Within rMS-RPBEl, VSn4 (I-42m) is found to have a net magnetic moment of 0.00 μB/atom. Within rev-vdW-DF2, TiReS<sub>4</sub> (P-3m1) is found to have a net magnetic moment of 0.00 μB/atom. Within DFT (r2SCAN), Nb<sub>4</sub>W<sub>5</sub>Co (P4/mmm) is found to have a net magnetic moment of 0.20 μB/atom. VHfNbS<sub>6</sub> (R3) was studied in DFT (LDA), where its net magnetic moment equals 0.15 μB/atom. Within DFT (LDA), USn (Pm-3m) is found to have a net magnetic moment of 1.44 μB/atom. Within DFT (r2SCAN), Mn<sub>3</sub>Ge (P6<sub>3</sub>/mmc) (+2.4% strain along [1-100], no Poisson relaxation) is found to have a net magnetic moment of 1.44 μB/atom. As measured, unstrained Mn3Ge (D0_22, I4/mmm) has a saturation moment per atom of 0.23 μB (298 K, composition Mn3.4Ge). Ni7Si (Fm-3m) (+2.4% uniaxial strain along [111], other dimensions held) was studied in DFT (r2SCAN), where its net magnetic moment equals 0.46 μB/atom. TaPtCoZn (F-43m) was studied in DFT (r2SCAN) (remark: not the ground state), where its net magnetic moment equals 0.49 μB/atom. Within DFT (r2SCAN), CrCo<sub>3</sub> (I4/mmm) (+1% (001) biaxial strain) is found to have a net magnetic moment of 1.29 μB/atom. Ru<sub>3</sub>Cu<sub>4</sub>Co (Amm2) (cell parameters taken from Ru<sub>3</sub>Rh<sub>4</sub>Co) was studied in DFT (r2SCAN), where its net magnetic moment equals 0.89 μB/atom. Fe<sub>4</sub>Ni<sub>3</sub>Pt<sub>2</sub> (Imm2) was studied in DFT-PBEsol, where its net magnetic moment equals 1.51 μB/atom. Within WC, CrVTiN<sub>3</sub> (P3m1) (remark: not the ground state) is found to have a net magnetic moment of 0.38 μB/atom. Within LAK, ordered Hf<sub>0.5</sub>Zr<sub>0.5</sub>Fe<sub>2</sub> (F-43m) is found to have a net magnetic moment of 1.25 μB/atom. Co<sub>2</sub>IrNi<sub>3</sub>Ga<sub>2</sub> (P-4m2) (+0.75% (001) biaxial strain) was studied in r2SCAN+rVV10, where its net magnetic moment equals 0.59 μB/atom. Ag4Fe2Sn2Se7S (Pm) was studied in DFT (r2SCAN), where its net magnetic moment equals 0.00 μB/atom. VZr<sub>3</sub>Se<sub>5</sub>Te<sub>3</sub> (P3m1) was studied in optB88-vdW, where its net magnetic moment equals 0.11 μB/atom.